GeMnSe4 (space group C2/m); r2SCAN+rVV10; total magnetic moment per atom: 0.47 μB/atom
SbNO (space group Cc); GGA-PBEsol; shear sound speed (polycrystalline): 1.480 km/s; Debye temperature ΘD from the average sound velocity: 180.9 K
Cs2RbNbOF5 (space group I4mm, #107), (100) in-plane biaxial strain of +2%; r²SCAN; mean density of states in a window of roughly ±0.2 eV centred on EF: 0.554 states/eV per atom; E_strain: 2.088 meV/atom; mean biaxial stress (tension positive): 0.956 GPa
BaCuTiH6 (space group F-43m, #216), uniaxial strain ε = +0.5% along [111]; GGA-PBEsol; volume: 11.9 Å³/atom
HfTa2VC3 (space group R3m), +1% biaxial strain in the (0001) plane; GGA-PBEsol; mean density of states in a window of roughly ±0.2 eV centred on EF: 0.749 states/eV per atom; E_strain: 2.676 meV/atom; mean biaxial stress (tension positive): 3.810 GPa
LaTlSeTe (space group P-6m2), -1.6% biaxial strain in the (0001) plane; PBE0; volume: 34.6 Å³/atom
NbS2 (space group Pa-3); r2SCAN+D3(BJ); density: 4.681 g/cm3; mean nearest-neighbor separation: 2.484 Å; length of lattice vector a: 6.062 Å; shortest Nb nearest-neighbor distance: 2.484 Å; vs experimental value: NbS2 (phase not stated): density = 4.4 g/cm³
RuSnPb (space group Ima2, #46); PBEsol+DMFT; largest screened d-shell local moment in the paramagnetic phase: 0.169 μ_B; largest instantaneous d-shell magnetic moment: 1.474 μ_B; effective mass enhancement: 1.178
gallium(II) selenide (space group I4/mmm, #139); r2SCAN+D3(BJ); mean density of states in a window of roughly ±0.2 eV centred on EF: 0.096 states/eV per atom
WMo2Pt (space group Amm2, #38); r²SCAN; volume: 15.5 Å³/atom
MnCu4Al5 (space group P4/mmm, #123), (100) in-plane biaxial strain of -1.5%; r²SCAN; total magnetic moment per atom: 0.23 μB/atom
SrPd2AsP3 (space group Imm2, #44), (010) in-plane biaxial strain of -1.6%; GGA-PBEsol; mean density of states in a window of roughly ±0.2 eV centred on EF: 0.178 states/eV per atom; E_strain: 6.105 meV/atom; mean biaxial stress (tension positive): -3.272 GPa
TaRh (space group P4/mmm); BEEF-vdW; min. optical phonon freq. at Γ (imag. as negative): 134.1 cm⁻¹
Ba4AsTe3 (space group Pm-3m, #221); WC; bulk elastic modulus: 33 GPa
Sr3TiFe2O9 (space group P4/mmm, #123); GGA-PBEsol (remark: doubtful: two programs disagree under PBEsol); spectral reflectance at 589 nm: 36.25 %; absorption index k at 589 nm: 1.880
zircon lutetium vanadate, uniaxial strain ε = -1% along [110]; SevenNet-0 (machine-learned potential); E_strain: 0.317 meV/atom; uniaxial stress (tension positive): -0.770 GPa
MoWCo4Ni2 (space group Cmmm, #65); BLYP; mean density of states in a window of roughly ±0.2 eV centred on EF: 1.152 states/eV per atom
CaIn2SiO6 (space group Cc), at 2 GPa; GGA-PBEsol; conduction-band effective mass: 0.34 mₑ
C22H14N2 (space group P21/c, #14), at a pressure of 1 GPa; r2SCAN+D3(BJ); calculated minimum vertical band gap: 2.203 eV
Ag2HgSiSTe3 (space group Cm); r²SCAN; volume: 29.4 Å³/atom
tetragonal scheelite lutetium orthoniobate; GGA-PBEsol; calculated energy band gap: 3.77 eV
MgCo2Pd9 (space group I4/mmm, #139); r²SCAN; density: 10.47 g/cm3; mean nearest-neighbor separation: 2.712 Å; length of lattice vector a: 5.461 Å; c lattice constant: 23.39 Å; average distance from the Co site to its 12 nearest neighbors: 2.729 Å
MnPb4 (space group Fmmm), on the lattice of MnSn4; GGA-PBEsol; mean nearest-neighbor separation: 2.717 Å; average distance from the Pb site to its 8 nearest neighbors: 3.002 Å
antiperovskite Lu3AlC, cell parameters taken from Lu3TlC; GGA-PBEsol; mean density of states in a window of roughly ±0.2 eV centred on EF: 0.209 states/eV per atom